Computed values

The (100) facet of IrSnO4 (space group Cmmm) (6.6-Å-thick slab) was studied in GGA-PBE, where its mean distance to the nearest neighbour equals 1.979 Å, its distance between the film's outermost nuclei equals 6.036 Å and its shortest distance between two atoms equals 1.930 Å.

Within GGA-PBEsol, the (100) facet of löllingite (FeAs2) (10.5-Å-thick slab) (remark: doubtful) is found to have a mean distance to the nearest neighbour of 2.291 Å, a distance between the film's outermost nuclei of 9.811 Å and a shortest distance between two atoms of 2.246 Å.

Within PBE+D3(BJ), a sheet of Pt3SSe5 (space group P31m) (3-layer) is found to have a mean distance to the nearest neighbour of 2.472 Å, a height between the outermost atoms of 12.40 Å and a mean spacing of the layers of 4.882 Å.

A (10-10) film of Ta2NbN3 (thickness ≈ 14 Å, indices referred to the ordered cell, C substituted for the outermost N) was studied in GGA-PBEsol, where its mean distance to the nearest neighbour equals 2.056 Å, its height between the outermost atoms equals 12.55 Å and its distance from a replaced site to the nearest atom of the rest of the film equals 2.006 Å.

Within GGA-PBEsol, the (110) facet of B2 MnPd (8.7-Å-thick slab) (remark: not the ground state) is found to have a mean distance to the nearest neighbour of 2.618 Å, a distance between the film's outermost nuclei of 6.615 Å and a shortest distance between two atoms of 2.574 Å.

Within GGA-PBEsol, the (111) surface of NbCd3 (space group Pm-3m) (9.8 Å film) is found to have a mean distance to the nearest neighbour of 2.857 Å, a distance between the film's outermost nuclei of 7.688 Å and a shortest distance between two atoms of 2.814 Å.

Within GGA-PBE, the (100) facet of D022 TiAl3 (space group I4/mmm) (7.7-Å-thick slab) is found to have a mean distance to the nearest neighbour of 2.721 Å, a distance between the film's outermost nuclei of 5.864 Å and a shortest distance between two atoms of 2.706 Å.

Within GGA-PBEsol, the (11-20) facet of GaAlNAs (space group R3m) (3.6-Å-thick slab) is found to have a mean distance to the nearest neighbour of 1.972 Å, a distance between the film's outermost nuclei of 2.852 Å and a shortest distance between two atoms of 1.819 Å.

The (110) facet of Zn2SO (space group P4/mmm) (7.1-Å-thick slab) was studied in GGA-PBEsol, where its mean distance to the nearest neighbour equals 2.180 Å, its distance between the film's outermost nuclei equals 5.457 Å and its shortest distance between two atoms equals 2.000 Å.

The (0001) surface of beta-Sn3N4 (space group P63/m) (3.4 Å film) was studied in r²SCAN, where its mean distance to the nearest neighbour equals 2.013 Å, its distance between the film's outermost nuclei equals 3.030 Å and its shortest distance between two atoms equals 1.999 Å.

The (11-20) facet of Ta2AsP (space group P-6m2) (6.6-Å-thick slab) was studied in GGA-PBEsol, where its mean distance to the nearest neighbour equals 2.482 Å, its distance between the film's outermost nuclei equals 5.617 Å and its shortest distance between two atoms equals 2.432 Å.

The (010) facet of CoV2Se4 (space group C2/m) (8.3-Å-thick slab) was studied in GGA-PBEsol, where its mean distance to the nearest neighbour equals 2.337 Å, its distance between the film's outermost nuclei equals 7.204 Å and its shortest distance between two atoms equals 2.236 Å.

Within r2SCAN+rVV10, a sheet of α-SnSe (space group Pnma) (2-layer) is found to have a mean distance to the nearest neighbour of 2.723 Å, a height between the outermost atoms of 8.735 Å and a mean spacing of the layers of 5.771 Å.

The (11-20) facet of wurtzite MgTe (space group P63mc) (6.9-Å-thick slab) was studied in GGA-PBE, where its mean distance to the nearest neighbour equals 2.759 Å, its distance between the film's outermost nuclei equals 4.931 Å and its shortest distance between two atoms equals 2.736 Å.

The (100) facet of LaSi2NbO8 (space group I-4m2) (10.3-Å-thick slab) was studied in GGA-PBEsol, where its mean distance to the nearest neighbour equals 1.736 Å, its distance between the film's outermost nuclei equals 9.231 Å and its shortest distance between two atoms equals 1.598 Å.

Within GGA-PBEsol, the (100) facet of GaAlN2 (space group Pmn21) (6.3-Å-thick slab) is found to have a mean distance to the nearest neighbour of 1.840 Å, a distance between the film's outermost nuclei of 4.806 Å and a shortest distance between two atoms of 1.790 Å.